First-principles data

[DFT (r2SCAN)] NbO8TaY2 [P-1, #2] (remark: doubtful: the cell and its end members may not have kept one structure): enthalpy of mixing ΔH_mix from the P21/c end members YNbO4 and YTaO4 = 0.119 meV atom⁻¹